At the DFT-r2SCAN level, the P6₃mc phase of ZnO with 1.39% of its zinc atoms replaced by lanthanum (5.9×10²⁰ cm⁻³) (neutral dopants in a periodic supercell, undoped r2SCAN lattice parameters, without SOC) (remark: not checked against measurements) shows an impurity scattering potential for electrons (rms matrix element times cell volume) at q = 0.40 Å⁻¹ and 0.54 eV from the conduction band edge of 47 eV Å³. At the LAK on r²SCAN geometries level, MgZnO2 (Pmc2₁) containing 6.6×10²⁰ cm⁻³ Cl dopants on O sites (Cl occupancy of 1.56% of the O sites) (ordered alloy, periodic array of neutral dopants, site beside 2 Mg and 2 Zn, at the undoped r2SCAN lattice, site symmetry m, no spin-orbit coupling) (remark: not checked against measurements; another form is close in energy, and other methods may prefer it) shows an impurity scattering potential for electrons (rms matrix element times cell volume) at q = 0.56 Å⁻¹ and 0.78 eV from the conduction band edge of 48 eV Å³. At the TASK on r²SCAN geometries level, cubic SrTiO3 (Pm-3m) with F/(F+O) = 2.08% (1.0×10²¹ cm⁻³) (neutral dopants in a periodic supercell, undoped r2SCAN lattice parameters, without SOC) (remark: not checked against measurements; forms that distort the whole host were lower) shows an impurity scattering potential for electrons (rms matrix element times cell volume) at q = 0.80 Å⁻¹ and 0.09 eV from the conduction band edge of 3 eV Å³. According to TASK on r²SCAN geometries, InGaZnO4 (R3m) doped with silicon to 4.9×10²⁰ atoms/cm³ (4% of the zinc sites) (layered Ga/Zn ordering, periodically repeated neutral impurities of C_s symmetry, r2SCAN lattice of the pure host crystal, spin-orbit coupling not included) (remark: not checked against measurements) has an impurity scattering potential for electrons (rms matrix element times cell volume) at q = 0.50 Å⁻¹ and 0.80 eV from the conduction band edge of 61 eV Å³. At the DFT-r2SCAN level, GaSb (F-43m) with Ge on 6.25% of the Ga sites (1.1×10²¹ cm⁻³) (periodic array of neutral dopants, at the undoped r2SCAN+rVV10 lattice, no spin-orbit coupling) (remark: not checked against measurements) shows an impurity scattering potential for electrons (rms matrix element times cell volume) at q = 1.03 Å⁻¹ and 0.17 eV from the conduction band edge of 96 eV Å³. According to LAK on r²SCAN geometries, hexagonal wurtzite-phase CdS, space group P6₃mc (No. 186), with I on 6.25% of the S sites (1.2×10^21 cm^-3) (ordered doping with neutral centers, lattice parameters constrained to undoped r2SCAN+rVV10 values, excluding spin-orbit coupling) (remark: not checked against measurements) has an impurity scattering potential for electrons (rms matrix element times cell volume) at q = 0.47 Å⁻¹ and 0.85 eV from the conduction band edge of 53 eV Å³. According to DFT-r2SCAN, bulk AlSb (F-43m) in which 1.56% of the antimony sites are occupied by oxygen (impurity density 2.7×10²⁰ cm⁻³) (periodic array of neutral dopants, undoped r2SCAN+rVV10 lattice, site symmetry 3m, no SOC) (remark: not checked against measurements) has an impurity scattering potential for electrons (rms matrix element times cell volume) at q = 1.02 Å⁻¹ and 0.02 eV from the conduction band edge of 100 eV Å³. At the HSE06 on r²SCAN geometries level, the P6₃mc phase of InN with 2.78% of its indium atoms replaced by tin (8.9×10²⁰ cm⁻³) (neutral dopants in a periodic supercell, undoped r2SCAN lattice parameters, without SOC) (remark: not checked against measurements) shows an impurity scattering potential for electrons (rms matrix element times cell volume) at q = 0.55 Å⁻¹ and 1.44 eV from the conduction band edge of 43 eV Å³.